DFT (r2SCAN) run on melt-quenched amorphous InGaZnO₄ (quench rate 270 K/ps), Ga atom (bonded to 4 O; 3.69 Å from the defect) at interstitial H (charge -1; as a hydroxyl; nearest metals Ga at 2.3 Å, Ga at 2.6 Å, In at 2.9 Å, Ga at 2.9 Å and Zn at 3.0 Å) (remark: not checked against measurements; a learned potential made the glass; metals trap two of the electrons, and in HSE06 such forms are almost never as stable as charge +1; includes a lasting rearrangement of the glass; without the cell's charged background, about 0.2 eV higher per unit of positive charge; with the core hole its sign may differ) finished: initial-state Ga 1s binding-energy shift (relative to its element's mean in the defect-free film) = 0.15 eV, initial-state Ga 1s binding-energy shift (relative to the same atom without the defect) = -0.08 eV
DFT (r2SCAN) run on amorphous In-Ga-Zn-O (In:Ga:Zn = 1:2:1), Ga atom (bonded to 4 O; 2.74 Å from the defect) at an O vacancy (charge +2; the missing O was bonded to 1 In, 1 Ga and 1 Zn; nearest metals Zn at 2.1 Å, Ga at 2.7 Å, In at 2.9 Å, Zn at 3.4 Å and Ga at 3.5 Å) (remark: not checked against measurements; a learned potential made the glass; includes a lasting rearrangement of the glass; without the cell's charged background, about 0.2 eV higher per unit of positive charge; with the core hole its sign may differ) finished: initial-state Ga 1s binding-energy shift (relative to its element's mean in the defect-free film) = 0.08 eV, initial-state Ga 1s binding-energy shift (relative to the same atom without the defect) = 0.51 eV
DFT (r2SCAN) run on amorphous In-Ga mixed oxide with a molar In-to-Ga ratio of 1:2, Ga atom (bonded to 5 O; 3.47 Å from the defect) at an O vacancy holding two H (charge 0; as two H on metals; the missing O was bonded to 1 In and 2 Ga; nearest metals Ga at 1.9 Å, In at 2.4 Å, In at 3.1 Å, Ga at 3.3 Å and Ga at 3.4 Å) (remark: not checked against measurements; a learned potential made the glass; includes a lasting rearrangement of the glass; with the core hole its sign may differ) finished: initial-state Ga 1s binding-energy shift (relative to its element's mean in the defect-free film) = 0.02 eV, initial-state Ga 1s binding-energy shift (relative to the same atom without the defect) = 0.02 eV
DFT (r2SCAN) run on amorphous Ga2O3, Ga atom (bonded to 4 O and 1 H; to 5 O without the defect; 1.82 Å from the defect) at an O vacancy holding two H (charge +2; as one H on metal and a hydroxyl; the missing O was bonded to 3 Ga; nearest metals Ga at 1.8 Å, Ga at 1.9 Å, Ga at 2.4 Å, Ga at 3.1 Å and Ga at 3.5 Å) (remark: not checked against measurements; a learned potential made the glass; without the cell's charged background, about 0.2 eV higher per unit of positive charge; with the core hole its sign may differ) finished: initial-state Ga 1s binding-energy shift (relative to its element's mean in the defect-free film) = 0.60 eV, initial-state Ga 1s binding-energy shift (relative to the same atom without the defect) = 0.68 eV
DFT (r2SCAN) run on amorphous In-Ga-Zn oxide (In:Ga:Zn = 2:1:2), Ga atom (with a share of the trapped electrons; neighbours O at 1.85, 1.90 and 1.94 Å; nearest metal Ga at 2.54 Å; 1.61 Å from the defect) at an O vacancy (charge 0; the missing O was bonded to 1 In and 2 Ga; nearest metals Ga at 1.6 Å, Ga at 1.6 Å, In at 2.7 Å, Ga at 3.2 Å and Zn at 3.3 Å) (remark: not checked against measurements; a learned potential made the glass; with the core hole its sign may differ) finished: initial-state Ga 1s binding-energy shift (relative to its element's mean in the defect-free film) = 0.11 eV, initial-state Ga 1s binding-energy shift (relative to the same atom without the defect) = 0.14 eV
DFT (r2SCAN) run on amorphous In-Ga-Zn-O (In:Ga:Zn = 1:1:4), Ga atom (neighbours O at 1.87, 1.88, 1.94, 1.96 and 2.09 Å; nearest metal Zn at 2.98 Å), defect-free, quenched sample 1 (remark: not checked against measurements; a learned potential made the glass) finished: initial-state Ga 1s binding-energy shift (relative to its element's mean in the defect-free film) = -0.03 eV
DFT (r2SCAN) run on amorphous Ga-Zn mixed oxide with a molar Ga-to-Zn ratio of 5:1, Ga atom (with a share of the trapped electrons; neighbours O at 1.90, 1.92 and 1.93 Å; nearest metal Ga at 2.45 Å; 1.87 Å from the defect) at an O vacancy (charge 0; the missing O was bonded to 3 Ga; nearest metals Ga at 1.5 Å, Ga at 1.9 Å, Ga at 2.5 Å, Ga at 3.1 Å and Ga at 3.5 Å) (remark: not checked against measurements; a learned potential made the glass; with the core hole its sign may differ) finished: initial-state Ga 1s binding-energy shift (relative to its element's mean in the defect-free film) = -0.06 eV, initial-state Ga 1s binding-energy shift (relative to the same atom without the defect) = -0.25 eV
DFT (r2SCAN) run on amorphous In-Ga-Zn oxide (In:Ga:Zn = 4:2:3), Ga atom (neighbours O at 1.80, 1.83 and 1.94 Å; H at 1.58 Å; nearest metal Zn at 2.93 Å; 1.58 Å from the defect) at an O vacancy holding two H (charge +2; as one H on metal and a hydroxyl; the missing O was bonded to 1 In, 1 Ga and 2 Zn; nearest metals Ga at 1.8 Å, Zn at 2.1 Å, In at 2.5 Å, Zn at 2.9 Å and Zn at 3.5 Å) (remark: not checked against measurements; a learned potential made the glass; without the cell's charged background, about 0.2 eV higher per unit of positive charge; with the core hole its sign may differ) finished: initial-state Ga 1s binding-energy shift (relative to its element's mean in the defect-free film) = 0.60 eV, initial-state Ga 1s binding-energy shift (relative to the same atom without the defect) = 0.65 eV
DFT (r2SCAN) run on amorphous In-Ga-Zn oxide (In:Ga:Zn = 1:3:6), Ga atom (neighbours O at 1.79, 1.79, 1.85 and 1.93 Å; nearest metal Zn at 2.84 Å), defect-free, quenched sample 2 (remark: not checked against measurements; a learned potential made the glass) finished: initial-state Ga 1s binding-energy shift (relative to its element's mean in the defect-free film) = 0.03 eV
DFT (r2SCAN) run on amorphous In-Ga mixed oxide with a molar In-to-Ga ratio of 3:1, Ga atom (bonded to 4 O; 3.47 Å from the defect) at interstitial H (charge -1; as a hydroxyl; nearest metals In at 2.6 Å, In at 2.6 Å, In at 2.7 Å, Ga at 2.8 Å and Ga at 2.9 Å) (remark: not checked against measurements; a learned potential made the glass; it may ionize in a larger cell; metals trap two of the electrons, and in HSE06 such forms are almost never as stable as charge +1; without the cell's charged background, about 0.2 eV higher per unit of positive charge; with the core hole its sign may differ) finished: initial-state Ga 1s binding-energy shift (relative to its element's mean in the defect-free film) = 0.30 eV, initial-state Ga 1s binding-energy shift (relative to the same atom without the defect) = 0.07 eV
DFT (r2SCAN) run on amorphous In-Ga-Zn-O (In:Ga:Zn = 1:4:1), Ga atom (bonded to 4 O; 3.26 Å from the defect) at interstitial H (charge -1; as a hydroxyl; nearest metals Ga at 2.4 Å, Ga at 2.5 Å, Ga at 2.9 Å, In at 3.1 Å and Ga at 3.3 Å) (remark: not checked against measurements; a learned potential made the glass; metals trap two of the electrons, and in HSE06 such forms are almost never as stable as charge +1; without the cell's charged background, about 0.2 eV higher per unit of positive charge; with the core hole its sign may differ) finished: initial-state Ga 1s binding-energy shift (relative to its element's mean in the defect-free film) = 0.16 eV, initial-state Ga 1s binding-energy shift (relative to the same atom without the defect) = -0.02 eV
DFT (r2SCAN) run on amorphous In-Ga-Zn-O (In:Ga:Zn = 3:1:1), Ga atom (neighbours O at 1.85, 1.87, 1.89, 2.05 and 2.06 Å; nearest metal Zn at 2.90 Å), defect-free, quenched sample 3 (remark: not checked against measurements; a learned potential made the glass) finished: initial-state Ga 1s binding-energy shift (relative to its element's mean in the defect-free film) = 0.07 eV
DFT (r2SCAN) run on amorphous In-Ga-Zn-O (In:Ga:Zn = 2:1:1), Ga atom (bonded to 4 O; 3.69 Å from the defect) at interstitial H (charge -1; as H on metal; nearest metals Ga at 1.7 Å, Ga at 1.7 Å, Ga at 2.8 Å, Ga at 3.1 Å and Zn at 3.3 Å) (remark: not checked against measurements; a learned potential made the glass; usually not the lowest form at this charge; without the cell's charged background, about 0.2 eV higher per unit of positive charge; with the core hole its sign may differ) finished: initial-state Ga 1s binding-energy shift (relative to its element's mean in the defect-free film) = 0.05 eV, initial-state Ga 1s binding-energy shift (relative to the same atom without the defect) = 0.15 eV
DFT (r2SCAN) run on amorphous In-Ga mixed oxide with a molar In-to-Ga ratio of 2:1, Ga atom (bonded to 5 O; 3.15 Å from the defect) at an O vacancy (charge +2; the missing O was bonded to 3 In and 1 Ga; nearest metals In at 2.1 Å, Ga at 2.1 Å, In at 2.4 Å, In at 2.7 Å and Ga at 3.1 Å) (remark: not checked against measurements; a learned potential made the glass; without the cell's charged background, about 0.2 eV higher per unit of positive charge; with the core hole its sign may differ) finished: initial-state Ga 1s binding-energy shift (relative to its element's mean in the defect-free film) = -0.10 eV, initial-state Ga 1s binding-energy shift (relative to the same atom without the defect) = 0.12 eV
DFT (r2SCAN) run on amorphous In-Ga-Zn-O (In:Ga:Zn = 2:2:1), Ga atom (bonded to 5 O; 2.66 Å from the defect) at interstitial H (charge +1; as a hydroxyl; nearest metals Zn at 2.4 Å, In at 2.4 Å, Zn at 2.6 Å, Ga at 2.7 Å and Zn at 2.9 Å) (remark: not checked against measurements; a learned potential made the glass; without the cell's charged background, about 0.2 eV higher per unit of positive charge; with the core hole its sign may differ) finished: initial-state Ga 1s binding-energy shift (relative to its element's mean in the defect-free film) = -0.11 eV, initial-state Ga 1s binding-energy shift (relative to the same atom without the defect) = 0.10 eV
DFT (r2SCAN) run on amorphous In-Ga mixed oxide with a molar In-to-Ga ratio of 1:5, Ga atom (bonded to 4 O; 3.73 Å from the defect) at an O vacancy (charge +2; the missing O was bonded to 3 Ga; nearest metals Ga at 1.7 Å, Ga at 2.1 Å, Ga at 2.2 Å, Ga at 2.4 Å and Ga at 3.2 Å) (remark: not checked against measurements; a learned potential made the glass; without the cell's charged background, about 0.2 eV higher per unit of positive charge; with the core hole its sign may differ) finished: initial-state Ga 1s binding-energy shift (relative to its element's mean in the defect-free film) = -0.11 eV, initial-state Ga 1s binding-energy shift (relative to the same atom without the defect) = 0.10 eV